We ran GGA-PBEsol on Co<sub>6</sub>Pd [No. 12] (ε<sub>biax</sub> = -1% in the (100) plane) and found that its distance from palladium to the furthest atom in its first coordination sphere is 2.539 Å and its ε<sub>zz</sub> (z normal to the (100) plane) is 1.088 %. We ran GGA-PBE on PtPdNi2Si4 [Pm] (-1% biaxial strain in the (001) plane) and found that its distance from palladium to the furthest atom in its first coordination sphere is 2.832 Å and its ε<sub>zz</sub> (z normal to the (001) plane) is 1.075 %. We ran GGA-PBE on PdNiSi<sub>2</sub> [No. 4] (ε<sub>biax</sub> = +0.5% in the (010) plane) and found that its distance from palladium to the furthest atom in its first coordination sphere is 3.054 Å and its ε<sub>zz</sub> (z normal to the (010) plane) is -0.853 %. When PdPBr [P212121] is calculated with GGA-PBE, the distance from palladium to the furthest atom in its first coordination sphere is 2.628 Å. We ran GGA-PBE on PdNiGe<sub>2</sub> [No. 31] (ε<sub>biax</sub> = +2.4% in the (001) plane) and found that its distance from palladium to the furthest atom in its first coordination sphere is 3.024 Å and its ε<sub>zz</sub> (z normal to the (001) plane) is -2.765 %. We ran GGA-PBEsol on Fe3PdNi2 [C2/m] (+1% biaxial strain in the (001) plane) and found that its distance from palladium to the furthest atom in its first coordination sphere is 2.612 Å and its ε<sub>zz</sub> (z normal to the (001) plane) is -0.864 %. We ran r²SCAN on orthorhombic PdSn (ε<sub>biax</sub> = -2% in the (100) plane) and found that its distance from palladium to the furthest atom in its first coordination sphere is 3.257 Å and its ε<sub>zz</sub> (z normal to the (100) plane) is 2.592 %. We ran GGA-PBEsol on FeCoPdCu [No. 47] (ε<sub>biax</sub> = -3% in the (001) plane) and found that its distance from palladium to the furthest atom in its first coordination sphere is 2.641 Å and its ε<sub>zz</sub> (z normal to the (001) plane) is 3.094 %. When PdPtSe4O10 [P-1] (+0.8% uniaxial strain along [001]) is calculated with rVV10, the distance from palladium to the furthest atom in its first coordination sphere is 2.065 Å and the avg. transverse strain ε<sub>T</sub> is -0.228 %. We ran GGA-PBE on Pt<sub>3</sub>Pd<sub>5</sub>Ge<sub>8</sub> [No. 6] (ε<sub>biax</sub> = +0.5% in the (100) plane) and found that its distance from palladium to the furthest atom in its first coordination sphere is 3.044 Å and its ε<sub>zz</sub> (z normal to the (100) plane) is -0.556 %. We ran GGA-PBE on Pd<sub>3</sub>HgCd<sub>3</sub>Sn [No. 6] (remark: doubtful) and found that its distance from palladium to the furthest atom in its first coordination sphere is 3.456 Å. We ran GGA-PBEsol on MnFePd<sub>3</sub>Ni<sub>3</sub> [No. 25] and found that its distance from palladium to the furthest atom in its first coordination sphere is 2.657 Å. When PdAuSn<sub>8</sub> [No. 21] (ε<sub>biax</sub> = +1% in the (001) plane) is calculated with GGA-PBEsol, the distance from palladium to the furthest atom in its first coordination sphere is 2.802 Å and the ε<sub>zz</sub> (z normal to the (001) plane) is -0.877 %. We ran GGA-PBEsol on Fe<sub>2</sub>PtPd<sub>3</sub>Ni<sub>2</sub> [No. 38] and found that its distance from palladium to the furthest atom in its first coordination sphere is 2.758 Å. When PdZnAl<sub>6</sub> [No. 47] (uniaxial strain ∥ [100]: -1%) is calculated with GGA-PBEsol, the distance from palladium to the furthest atom in its first coordination sphere is 2.832 Å and the avg. transverse strain ε<sub>T</sub> is 0.397 %. When Ru3PtPdNi [Pmm2] (+1% biaxial strain in the (001) plane) is calculated with GGA-PBE, the distance from palladium to the furthest atom in its first coordination sphere is 2.761 Å and the ε<sub>zz</sub> (z normal to the (001) plane) is -0.896 %.